Relaxed structures from a DFT study of interstitial Mo in InAl3As4 (P-43m)

They can include metastable forms and reference structures, such as a clean host or a free molecule. Learned potentials proposed many of the starting structures, and made any amorphous part.

A periodic cell (Al18As24In6Mo, charge +2, net moment 2 μB), relaxed in HSE06 with forces of up to 0.14 eV/Å left:
49
Lattice="-5.7807 -5.7807 5.7807 -5.7807 5.7807 5.7807 -5.7807 0 -11.5614" pbc="T T T"
As -7.286 -1.485 -10.015
As -7.302 1.532 -7.259
Al -8.823 -2.73 -5.881
In -5.797 0.028 -5.765
Al -8.707 2.926 -5.778
As -10.025 -4.251 -4.285
As -7.3 -1.538 -4.27
As -10.079 1.533 -4.256
As -13.085 -1.47 -4.242
Al -11.593 -2.891 -2.898
Al -8.665 0.042 -2.902
Al -2.885 0.058 -2.874
Al -11.594 2.894 -2.851
Al -14.484 0.009 -2.833
Al -5.729 -2.755 -2.709
As -9.956 -1.595 -1.606
As -7.267 -4.251 -1.467
As -7.323 1.537 -1.484
As -4.225 -1.405 -1.411
As -13.104 1.526 -1.379
As -10.116 4.259 -1.45
In -11.449 -0.183 -0.148
In -5.823 0.049 0.045
Al -8.723 2.898 0.033
Al -8.68 -2.884 0.052
As -10.098 -4.25 1.536
As -7.342 -1.458 1.53
As -13.085 -1.443 1.512
Mo -13.053 1.476 1.497
As -10.211 1.526 1.521
As -4.302 1.546 1.524
As -7.338 4.286 1.526
Al -5.838 -2.875 2.888
Al -11.583 -2.849 2.932
Al -8.757 0.019 2.921
Al -2.895 0.057 2.881
Al -5.828 2.899 2.903
Al -14.502 -0.055 3.015
As -4.378 -1.389 4.211
As -7.283 -4.25 4.321
As -10.07 -1.508 4.308
As -7.355 1.532 4.275
As -4.305 4.269 4.278
Al -8.679 -2.873 5.816
In -11.545 -0.033 5.83
In -5.847 0.061 5.805
Al -8.676 2.899 5.834
In -5.781 5.76 5.778
As -10.076 1.521 7.328

A periodic cell (Al18As24In6Mo, charge +1, net moment 1 μB), relaxed in HSE06 with forces of up to 0.13 eV/Å left:
49
Lattice="-5.7807 -5.7807 5.7807 -5.7807 5.7807 5.7807 -5.7807 0 -11.5614" pbc="T T T"
As -7.307 -1.499 -10.012
As -7.311 1.54 -7.26
Al -8.784 -2.756 -5.777
In -5.78 0.047 -5.775
Al -8.704 2.931 -5.761
As -10.083 -4.261 -4.267
As -7.294 -1.461 -4.266
As -10.097 1.545 -4.248
Al -11.602 -2.879 -2.899
Al -2.89 0.046 -2.873
Al -8.674 0.058 -2.898
Al -5.772 -2.756 -2.788
Al -14.48 0.019 -2.823
Al -11.609 2.894 -2.829
As -9.963 -1.584 -1.599
As -7.268 -4.259 -1.481
As -7.319 1.548 -1.48
As -10.1 4.272 -1.464
As -4.246 -1.438 -1.442
As -13.102 1.517 -1.373
In -11.447 -0.173 -0.127
Al -8.657 -2.886 0.031
In -5.817 0.036 0.026
Al -8.727 2.903 0.04
As -10.073 -4.24 1.53
As -7.32 -1.469 1.531
As -13.079 -1.448 1.513
Mo -13.054 1.487 1.491
As -10.187 1.517 1.515
As -4.304 1.533 1.524
As -7.326 4.286 1.525
Al -5.821 -2.877 2.902
Al -11.58 -2.848 2.915
Al -8.748 0.019 2.901
Al -2.904 0.043 2.899
Al -5.823 2.898 2.907
Al -14.515 -0.028 2.962
As -7.289 -4.256 4.319
As -10.068 -1.504 4.301
As -4.34 -1.434 4.254
As -7.344 1.519 4.278
As -4.307 4.274 4.287
Al -8.685 -2.874 5.815
In -11.557 -0.021 5.813
In -5.83 0.043 5.803
Al -8.686 2.893 5.823
In -5.797 5.755 5.796
As -7.318 -1.464 7.318
As -10.078 1.515 7.325

A periodic cell (Al18As24In6Mo), relaxed in HSE06 with forces of up to 0.11 eV/Å left:
49
Lattice="-5.7807 -5.7807 5.7807 -5.7807 5.7807 5.7807 -5.7807 0 -11.5614" pbc="T T T"
As -7.292 1.507 -7.277
Al -8.724 -2.846 -5.81
In -5.779 -0.01 -5.78
Al -8.665 2.913 -5.778
In -11.539 5.76 -5.785
As -10.069 -4.274 -4.266
As -7.292 -1.501 -4.268
As -10.06 1.521 -4.279
As -13.055 4.266 -4.269
Al -11.578 -2.907 -2.903
Al -14.453 -0.003 -2.869
Al -8.653 0.023 -2.913
Al -2.876 0.008 -2.902
Al -11.572 2.871 -2.868
Al -5.744 -2.847 -2.845
As -9.979 -1.573 -1.584
As -7.277 -4.272 -1.496
As -4.246 -1.48 -1.484
As -13.091 1.51 -1.473
As -7.283 1.522 -1.509
As -10.072 4.252 -1.488
In -11.453 -0.117 -0.12
Al -8.656 -2.91 0.008
In -5.793 0.002 -0.003
Al -8.688 2.876 0.006
As -10.06 -4.274 1.508
As -13.074 -1.473 1.511
As -7.295 -1.503 1.509
Mo -13.034 1.466 1.47
As -10.088 1.508 1.509
As -4.28 1.501 1.502
As -7.287 4.266 1.495
Al -11.561 -2.867 2.879
Al -5.787 -2.901 2.877
Al -14.496 -0.025 2.94
Al -8.701 -0.001 2.883
Al -2.881 0.005 2.882
Al -5.792 2.879 2.888
As -7.271 -4.285 4.279
As -10.046 -1.522 4.274
As -4.301 -1.481 4.251
As -7.301 1.495 4.272
As -4.275 4.258 4.265
Al -8.664 -2.903 5.782
In -11.548 -0.02 5.766
In -5.789 0.006 5.789
Al -8.663 2.882 5.793
As -7.295 -1.505 7.289
As -10.054 1.491 7.287

A periodic cell (Al18As24In6Mo, charge +4, net moment 2 μB), relaxed in HSE06:
49
Lattice="-5.7807 -5.7807 5.7807 -5.7807 5.7807 5.7807 -5.7807 0 -11.5614" pbc="T T T"
As -7.262 1.452 -7.305
Al -8.666 -2.724 -5.788
In -5.765 0.002 -5.755
Al -8.664 2.733 -5.783
As -10.028 -4.307 -4.292
As -7.256 -1.494 -4.255
As -10.073 1.453 -4.268
Al -11.446 2.968 -2.964
Al -5.773 -2.89 -2.879
Al -8.628 0.013 -2.9
Al -2.924 -0.008 -2.886
Al -11.668 -2.808 -2.83
Al -5.656 2.812 -2.802
As -9.984 -1.568 -1.568
As -7.254 -4.259 -1.483
As -15.796 -1.48 -1.48
As -4.291 -1.493 -1.507
As -13.095 1.49 -1.494
As -7.285 1.528 -1.52
As -10.054 4.25 -1.451
Al -8.63 -2.896 0.025
Mo -14.448 0.009 -0.006
In -11.323 -0.012 -0.018
In -5.778 0.01 -0.005
In -0.239 -0.017 0.008
Al -8.628 2.882 0.018
As -10.042 -4.269 1.481
As -13.102 -1.48 1.478
As -7.271 -1.491 1.497
As -10.015 1.532 1.541
As -4.273 1.528 1.517
As -7.297 4.314 1.507
As -1.575 -1.571 1.564
Al -5.905 2.81 2.796
Al -5.792 -2.887 2.871
Al -8.635 -0.009 2.883
Al -2.931 0.01 2.895
Al -14.449 0.01 3.057
As -7.326 -4.246 4.237
As -4.304 -1.498 4.249
As -10.041 -1.469 4.271
As -7.302 1.515 4.297
In -5.79 0.004 5.742
Al -8.71 -2.896 5.763
In -11.561 -0.021 5.775
Al -8.714 2.886 5.754
As -7.285 -1.52 7.226
As -10.092 1.523 7.257
Al -8.674 0.018 8.499

A periodic cell (Al18As24In6Mo, charge +6), relaxed in HSE06:
49
Lattice="-5.7807 -5.7807 5.7807 -5.7807 5.7807 5.7807 -5.7807 0 -11.5614" pbc="T T T"
As -7.25 1.452 -7.294
Al -8.661 -2.661 -5.772
Al -8.658 2.708 -5.773
In -5.758 0.023 -5.724
As -9.979 -4.343 -4.322
As -7.231 -1.493 -4.231
As -10.069 1.455 -4.248
Al -11.395 3.042 -3.01
Al -5.75 -2.878 -2.859
Al -8.6 0.03 -2.893
Al -2.922 -0.001 -2.874
Al -11.703 -2.744 -2.761
Al -5.575 2.763 -2.729
As -9.941 -1.57 -1.574
As -7.228 -4.241 -1.472
As -4.282 -1.477 -1.492
As -7.281 1.551 -1.513
As -15.765 -1.432 -1.424
As -13.116 1.446 -1.437
As -10.061 4.261 -1.422
Al -8.601 -2.886 0.044
Mo -14.437 0.031 0.005
In -11.245 -0.02 0.001
In -5.768 0.027 0.004
In -0.288 -0.013 0.011
Al -8.612 2.896 0.032
As -13.119 -1.429 1.445
As -10.017 -4.257 1.481
As -7.253 -1.472 1.507
As -4.257 1.548 1.528
As -7.296 4.34 1.514
As -1.593 -1.564 1.589
As -9.999 1.553 1.562
Al -5.957 2.767 2.746
Al -5.794 -2.879 2.873
Al -8.612 0.001 2.891
Al -2.939 0.03 2.911
Al -14.416 -0.002 3.119
As -7.323 -4.226 4.235
As -4.307 -1.496 4.245
As -10.018 -1.443 4.283
As -7.297 1.529 4.319
In -5.774 0.023 5.737
Al -8.704 -2.884 5.768
In -11.546 -0.02 5.787
Al -8.715 2.896 5.758
As -7.258 -1.513 7.217
As -10.09 1.538 7.272
Al -8.681 -0.002 8.463

A periodic cell (Al18As24In6Mo, charge +5, net moment 1 μB), relaxed in HSE06 with forces of up to 0.12 eV/Å left:
49
Lattice="-5.7807 -5.7807 5.7807 -5.7807 5.7807 5.7807 -5.7807 0 -11.5614" pbc="T T T"
As -7.309 -1.506 -10.014
As -7.391 1.48 -7.265
Al -8.686 -2.888 -5.97
In -5.627 0.18 -5.952
Al -8.728 2.896 -5.774
As -10.089 -4.27 -4.274
As -7.254 -1.509 -4.287
As -10.106 1.501 -4.312
Al -11.787 -2.883 -2.896
Mo -8.669 -2.881 -2.89
Al -2.859 -0.001 -2.863
Al -8.674 0.187 -2.889
Al -11.565 2.895 -2.931
Al -5.786 2.895 -2.851
As -13.054 1.486 -1.578
As -7.265 -4.273 -1.498
As -10.092 -1.513 -1.491
As -4.226 -1.481 -1.464
As -7.243 1.502 -1.467
As -10.08 4.209 -1.482
In -5.747 -0.01 0.015
Al -8.618 2.897 -0.003
Al -8.661 -2.887 0.195
In -11.712 0.178 0.163
As -13.047 -1.569 1.482
As -7.24 -1.481 1.529
As -9.954 1.48 1.488
As -4.291 1.516 1.501
As -7.312 4.276 1.525
As -10.08 -4.297 1.577
Al -5.784 -2.908 2.889
Al -14.454 -0.177 2.89
Al -8.617 -0.004 2.926
Al -2.946 -0.003 2.854
Al -11.344 2.897 2.894
Al -5.787 2.87 2.886
As -10.03 -1.515 4.229
As -4.321 -1.484 4.249
As -7.299 -4.228 4.273
As -7.276 1.518 4.279
In -5.969 5.596 5.594
Al -8.705 -2.907 5.786
In -5.814 -0.008 5.756
Al -8.638 2.875 5.781
In -11.365 -0.183 5.959
As -7.335 -1.476 7.24
As -10.046 1.553 7.292
Al -8.705 -0.003 8.641
As -10.03 -1.516 10.028

A periodic cell (Al18As24In6Mo, charge +3, net moment 3 μB), relaxed in DD-RSH-CAM with forces of up to 0.15 eV/Å left:
49
Lattice="-5.7807 -5.7807 5.7807 -5.7807 5.7807 5.7807 -5.7807 0 -11.5614" pbc="T T T"
As -7.28 -1.496 -10.009
As -7.301 1.53 -7.251
Al -8.847 -2.731 -5.902
In -5.79 0.037 -5.762
Al -8.703 2.937 -5.776
As -10.007 -4.291 -4.278
As -7.289 -1.561 -4.274
As -10.068 1.527 -4.267
As -13.067 -1.482 -4.249
Al -11.594 -2.906 -2.902
Al -8.662 0.04 -2.915
Al -2.861 0.055 -2.887
Al -11.598 2.865 -2.867
Al -5.643 -2.732 -2.732
As -7.249 -4.289 -1.55
As -9.924 -1.629 -1.639
As -7.301 1.531 -1.517
As -4.186 -1.394 -1.398
As -13.116 1.502 -1.38
As -10.154 4.193 -1.408
In -11.389 -0.185 -0.19
Al -8.654 -2.912 0.021
In -5.809 0.053 0.035
Al -8.685 2.872 0.027
As -10.076 -4.252 1.521
As -7.322 -1.481 1.494
As -13.076 -1.386 1.512
Mo -13.039 1.474 1.476
As -10.181 1.501 1.521
As -4.285 1.537 1.518
As -7.326 4.285 1.505
Al -5.831 -2.893 2.87
Al -11.559 -2.843 2.914
Al -8.723 -0.021 2.915
Al -2.888 0.051 2.88
Al -5.817 2.889 2.882
Al -14.592 -0.123 3.049
As -4.388 -1.392 4.191
As -7.344 1.524 4.249
As -7.269 -4.256 4.318
As -10.046 -1.527 4.297
As -4.3 4.249 4.266
Al -8.663 -2.886 5.813
In -11.516 -0.047 5.811
In -5.845 0.06 5.793
Al -8.65 2.882 5.826
In -5.784 5.731 5.76
As -10.062 1.516 7.313
Al -8.714 -0.022 8.706

A periodic cell (Al18As24In6Mo, charge +2, net moment 2 μB), relaxed in DD-RSH-CAM with forces of up to 0.13 eV/Å left:
49
Lattice="-5.7807 -5.7807 5.7807 -5.7807 5.7807 5.7807 -5.7807 0 -11.5614" pbc="T T T"
As -7.286 -1.486 -10.013
As -7.303 1.533 -7.258
Al -8.827 -2.728 -5.882
In -5.798 0.027 -5.763
Al -8.705 2.928 -5.776
As -10.026 -4.251 -4.285
As -7.299 -1.542 -4.269
As -10.077 1.534 -4.256
As -13.086 -1.47 -4.241
Al -11.594 -2.892 -2.899
Al -8.663 0.041 -2.905
Al -2.883 0.059 -2.874
Al -14.482 0.011 -2.831
Al -11.594 2.891 -2.849
Al -5.725 -2.75 -2.706
As -9.95 -1.6 -1.612
As -7.267 -4.251 -1.472
As -7.324 1.538 -1.485
As -4.22 -1.402 -1.408
As -13.104 1.527 -1.373
As -10.117 4.256 -1.449
In -11.445 -0.188 -0.151
In -5.824 0.05 0.046
Al -8.725 2.896 0.035
Al -8.679 -2.886 0.051
As -10.096 -4.249 1.537
As -7.344 -1.458 1.53
As -13.085 -1.441 1.514
Mo -13.058 1.477 1.501
As -10.216 1.526 1.522
As -4.301 1.547 1.525
As -7.339 4.285 1.526
Al -5.838 -2.876 2.887
Al -11.583 -2.848 2.931
Al -8.76 0.02 2.918
Al -2.894 0.058 2.88
Al -5.827 2.899 2.903
Al -14.505 -0.057 3.014
As -4.38 -1.386 4.208
As -7.283 -4.249 4.322
As -10.07 -1.508 4.307
As -7.356 1.532 4.272
As -4.303 4.268 4.277
Al -8.679 -2.871 5.816
In -11.546 -0.032 5.829
In -5.848 0.062 5.805
Al -8.675 2.898 5.835
In -5.78 5.759 5.779
As -10.075 1.521 7.33

A periodic cell (Al18As24In6Mo, charge +1, net moment 1 μB), relaxed in DD-RSH-CAM with forces of up to 0.11 eV/Å left:
49
Lattice="-5.7807 -5.7807 5.7807 -5.7807 5.7807 5.7807 -5.7807 0 -11.5614" pbc="T T T"
As -7.308 -1.501 -10.011
As -7.312 1.541 -7.259
Al -8.786 -2.756 -5.777
In -5.781 0.046 -5.775
Al -8.702 2.933 -5.759
As -10.083 -4.261 -4.267
As -7.294 -1.464 -4.266
As -10.095 1.546 -4.248
Al -11.602 -2.881 -2.9
Al -2.889 0.047 -2.873
Al -8.672 0.058 -2.899
Al -5.771 -2.755 -2.785
Al -14.478 0.021 -2.821
Al -11.61 2.892 -2.828
As -9.957 -1.59 -1.605
As -7.268 -4.26 -1.482
As -7.32 1.549 -1.481
As -10.101 4.269 -1.463
As -4.243 -1.437 -1.442
As -13.101 1.517 -1.368
In -11.443 -0.176 -0.132
Al -8.656 -2.887 0.03
In -5.817 0.037 0.026
Al -8.729 2.9 0.041
As -10.073 -4.239 1.531
As -7.322 -1.469 1.531
As -13.079 -1.442 1.514
Mo -13.057 1.489 1.494
As -10.192 1.518 1.514
As -4.303 1.534 1.524
As -7.328 4.285 1.526
Al -5.821 -2.877 2.902
Al -11.582 -2.847 2.914
Al -8.75 0.02 2.899
Al -2.904 0.043 2.899
Al -5.822 2.898 2.907
Al -14.517 -0.027 2.964
As -7.289 -4.255 4.319
As -10.067 -1.504 4.299
As -4.34 -1.434 4.252
As -7.345 1.519 4.276
As -4.305 4.273 4.286
Al -8.685 -2.872 5.814
In -11.557 -0.021 5.813
In -5.83 0.044 5.803
Al -8.685 2.892 5.823
In -5.797 5.754 5.797
As -7.319 -1.464 7.319
As -10.076 1.515 7.326

A periodic cell (Al18As24In6Mo), relaxed in DD-RSH-CAM:
49
Lattice="-5.7807 -5.7807 5.7807 -5.7807 5.7807 5.7807 -5.7807 0 -11.5614" pbc="T T T"
As -7.293 1.508 -7.276
Al -8.725 -2.846 -5.809
In -5.78 -0.011 -5.779
Al -8.663 2.916 -5.777
In -11.538 5.76 -5.784
As -10.067 -4.273 -4.265
As -7.293 -1.504 -4.268
As -10.058 1.522 -4.278
As -13.055 4.265 -4.268
Al -11.578 -2.907 -2.903
Al -14.451 -0.002 -2.867
Al -8.651 0.023 -2.914
Al -2.875 0.008 -2.902
Al -11.573 2.868 -2.866
Al -5.745 -2.846 -2.844
As -9.975 -1.577 -1.589
As -7.278 -4.271 -1.498
As -4.244 -1.481 -1.485
As -13.09 1.509 -1.468
As -7.284 1.524 -1.511
As -10.072 4.249 -1.489
In -11.45 -0.119 -0.123
Al -8.655 -2.911 0.008
In -5.794 0.002 -0.003
Al -8.689 2.874 0.007
As -10.06 -4.273 1.509
As -13.073 -1.467 1.51
As -7.296 -1.503 1.51
Mo -13.038 1.47 1.475
As -10.093 1.507 1.509
As -4.279 1.502 1.503
As -7.289 4.264 1.495
Al -11.563 -2.865 2.877
Al -5.788 -2.901 2.876
Al -14.497 -0.025 2.94
Al -8.702 0 2.882
Al -2.881 0.005 2.882
Al -5.792 2.879 2.888
As -4.301 -1.481 4.249
As -7.271 -4.285 4.28
As -10.045 -1.522 4.272
As -7.302 1.495 4.271
As -4.274 4.258 4.265
Al -8.664 -2.903 5.781
In -11.549 -0.02 5.765
In -5.789 0.007 5.789
Al -8.662 2.882 5.793
As -7.296 -1.505 7.289
As -10.053 1.49 7.287

A periodic cell (Al18As24In6Mo, charge +4, net moment 2 μB), relaxed in DD-RSH-CAM:
49
Lattice="-5.7807 -5.7807 5.7807 -5.7807 5.7807 5.7807 -5.7807 0 -11.5614" pbc="T T T"
As -7.263 1.451 -7.306
Al -8.666 -2.722 -5.788
In -5.766 0.002 -5.755
Al -8.664 2.73 -5.783
As -10.025 -4.306 -4.292
As -7.256 -1.494 -4.254
As -10.072 1.452 -4.266
Al -11.447 2.966 -2.961
Al -8.628 0.012 -2.899
Al -2.925 -0.007 -2.887
Al -11.667 -2.811 -2.832
Al -5.657 2.815 -2.805
As -9.98 -1.572 -1.572
As -7.255 -4.257 -1.483
As -15.793 -1.481 -1.48
As -4.291 -1.493 -1.507
As -13.098 1.49 -1.494
As -7.286 1.532 -1.523
As -10.053 4.248 -1.449
Al -8.629 -2.895 0.024
Mo -14.447 0.009 -0.007
In -11.322 -0.015 -0.019
In -5.778 0.014 -0.005
In -0.24 -0.019 0.01
Al -8.628 2.883 0.02
As -10.041 -4.268 1.481
As -13.106 -1.482 1.478
As -7.27 -1.49 1.498
As -10.013 1.532 1.543
As -4.272 1.532 1.52
As -7.297 4.315 1.509
As -1.578 -1.575 1.568
Al -5.903 2.813 2.8
Al -5.792 -2.888 2.871
Al -8.634 -0.009 2.884
Al -2.931 0.009 2.895
Al -11.553 2.89 2.902
Al -14.449 0.009 3.058
As -7.328 -4.246 4.235
As -4.304 -1.498 4.248
As -10.041 -1.469 4.269
As -7.303 1.517 4.298
In -5.79 0.004 5.743
Al -8.71 -2.896 5.76
In -11.561 -0.02 5.775
Al -8.715 2.887 5.754
As -7.286 -1.522 7.225
As -10.092 1.524 7.257
Al -8.675 0.016 8.498

A periodic cell (Al18As24In6Mo, charge +6), relaxed in DD-RSH-CAM:
49
Lattice="-5.7807 -5.7807 5.7807 -5.7807 5.7807 5.7807 -5.7807 0 -11.5614" pbc="T T T"
As -7.25 1.452 -7.296
Al -8.661 -2.666 -5.772
Al -8.658 2.709 -5.774
In -5.759 0.022 -5.725
As -9.974 -4.346 -4.323
As -7.233 -1.495 -4.23
As -10.068 1.456 -4.245
Al -11.399 3.037 -3.003
Al -5.75 -2.879 -2.86
Al -8.6 0.029 -2.894
Al -2.923 0 -2.874
Al -11.698 -2.749 -2.767
Al -5.578 2.771 -2.736
As -9.939 -1.574 -1.579
As -7.23 -4.24 -1.474
As -4.282 -1.477 -1.493
As -7.283 1.557 -1.519
As -15.761 -1.431 -1.422
As -13.121 1.443 -1.437
As -10.06 4.259 -1.422
Al -8.601 -2.884 0.042
Mo -14.437 0.03 0.004
In -11.249 -0.022 -0.002
In -5.768 0.032 0.004
In -0.285 -0.015 0.015
Al -8.613 2.897 0.033
As -13.125 -1.429 1.443
As -10.017 -4.255 1.48
As -7.252 -1.472 1.507
As -4.254 1.554 1.532
As -7.296 4.341 1.516
As -1.596 -1.569 1.594
As -9.998 1.552 1.563
Al -5.953 2.774 2.753
Al -5.793 -2.879 2.875
Al -8.611 0.002 2.892
Al -2.939 0.029 2.912
Al -14.416 -0.004 3.117
As -7.323 -4.227 4.235
As -4.306 -1.499 4.244
As -10.018 -1.441 4.281
As -7.296 1.531 4.32
In -5.773 0.023 5.739
Al -8.704 -2.883 5.766
In -11.547 -0.018 5.787
Al -8.715 2.897 5.759
As -7.259 -1.515 7.217
As -10.088 1.539 7.274
Al -8.68 -0.003 8.465

A periodic cell (Al18As24In6Mo, charge +5, net moment 1 μB), relaxed in DD-RSH-CAM:
49
Lattice="-5.7807 -5.7807 5.7807 -5.7807 5.7807 5.7807 -5.7807 0 -11.5614" pbc="T T T"
As -7.309 -1.505 -10.011
As -7.396 1.479 -7.264
Al -8.686 -2.89 -5.97
In -5.631 0.178 -5.949
Al -8.729 2.896 -5.773
As -10.091 -4.271 -4.274
As -7.251 -1.51 -4.288
As -10.105 1.501 -4.31
Al -11.789 -2.884 -2.895
Mo -8.669 -2.882 -2.89
Al -2.858 0 -2.861
Al -8.674 0.182 -2.889
Al -11.564 2.895 -2.93
Al -5.787 2.895 -2.851
As -13.053 1.485 -1.58
As -7.262 -4.274 -1.498
As -10.094 -1.515 -1.492
As -4.224 -1.481 -1.464
As -7.243 1.501 -1.468
As -10.081 4.208 -1.482
In -5.747 -0.009 0.014
Al -8.618 2.897 -0.005
Al -8.662 -2.888 0.193
In -11.709 0.176 0.16
As -13.047 -1.569 1.482
As -7.24 -1.482 1.528
As -9.95 1.479 1.486
As -4.291 1.518 1.502
As -7.315 4.276 1.525
As -10.08 -4.297 1.579
Al -5.784 -2.907 2.89
Al -14.454 -0.176 2.89
Al -8.616 -0.005 2.925
Al -2.947 -0.004 2.855
Al -11.341 2.895 2.893
Al -5.787 2.873 2.886
As -10.031 -1.514 4.227
As -4.321 -1.485 4.25
As -7.3 -4.225 4.274
As -7.276 1.52 4.278
In -5.965 5.6 5.597
Al -8.707 -2.905 5.785
In -5.814 -0.007 5.758
Al -8.636 2.877 5.781
In -11.369 -0.18 5.956
As -7.337 -1.476 7.24
As -10.045 1.556 7.292
Al -8.706 -0.003 8.64
As -10.028 -1.515 10.028
